{"compound": "a free-standing (110) film of 7 cation layers cut from polar orthorhombic (Pca21) ZrO2", "system": "polar axis c, bare", "method": "r2SCAN on r2SCAN+rVV10 geometries", "remark": "not checked against measurements", "surface energy (mean of both faces) [J/m²]": 1.72, "energy relative to the bulk monoclinic (P21/c) phase [meV per cation]": 620.8, "energy of the crystal that it was cut from relative to the bulk monoclinic (P21/c) phase [meV per cation]": 50.0, "magnitude of the difference between its faces' vacuum levels [eV]": 0.16}
{"compound": "a free-standing (111) film of 5 cation layers cut from monoclinic (P21/c) HfO2", "system": "with 4 H2O taken up on each face per 49 Å² cell", "method": "PBEsol on r2SCAN+rVV10 geometries", "remark": "the same calculation in r2SCAN+rVV10 missed its lab check", "surface energy (mean of both faces, relative to the crystal and free H2O at 0 K) [J/m²]": -0.24, "energy change from the bare film (per H2O taken up, negative if favorable) [eV]": -1.243}
{"compound": "slab model of the monoclinic Hf0.5Zr0.5O2 (-101) surface (P21/c, free-standing, 8 cation layers)", "system": "Hf/Zr in alternate layers, double-sided adsorption, 4 H2O per side, cell area 35 Å²", "method": "r2SCAN on r2SCAN+rVV10 geometries", "remark": "the same calculation in r2SCAN+rVV10 missed its lab check", "surface energy (mean of both faces, relative to the crystal and free H2O at 0 K) [J/m²]": -0.62, "energy change from the bare film (per H2O taken up, negative if favorable) [eV]": -1.174}